Simulation summary

Crystal & Symmetry & Functional & Result \\
\hline
NaCu3Te2 & R-3m & HSE06 & electronic permittivity 8.74; refractive index 2.96; birefringence 0.456; reflectance below the gap 0.245; electronic polarisability 21.3 Å³ per formula unit \\
Ba4P2S & Fd-3m & HSE06 & electronic permittivity 4.72; refractive index 2.17; birefringence 0.000; reflectance below the gap 0.137; electronic polarisability 38.7 Å³ per formula unit \\
Mg2CdZn2Te5 & I-4m2 & HSE06 & electronic permittivity 6.21; refractive index 2.49; birefringence 0.028; reflectance below the gap 0.183; electronic polarisability 47.7 Å³ per formula unit \\
Cs2P2S6 & Immm & r²SCAN and r²SCAN+rVV10 & electronic permittivity 3.64; ionic permittivity 1.71; refractive index 1.91; birefringence 0.212; reflectance below the gap 0.097; electronic polarisability 32.8 Å³ per formula unit \\
CdBe4Te5 & I-4m2 & HSE06 & electronic permittivity 6.94; refractive index 2.63; birefringence 0.037; reflectance below the gap 0.202; electronic polarisability 39.0 Å³ per formula unit \\
lanthanum yttriate & P21/m & HSE06 & electronic permittivity 3.32; refractive index 1.82; birefringence 0.064; reflectance below the gap 0.085; electronic polarisability 9.73 Å³ per formula unit \\
Ba2YScO5 & Cmc21 & r2SCAN & electronic permittivity 3.95; ionic permittivity 14.9; refractive index 1.99; birefringence 0.051; reflectance below the gap 0.109; electronic polarisability 17.6 Å³ per formula unit \\
Sr2CaMoN4 & Pmn21 & r2SCAN & electronic permittivity 4.87; ionic permittivity 6.07; refractive index 2.21; birefringence 0.042; reflectance below the gap 0.142; electronic polarisability 19.8 Å³ per formula unit \\